DFT results

Formula, Space group, Functional, Calculated band gap [eV]
ZnSnO2, "P4mm, no. 99", PBE+D3(BJ), 1.49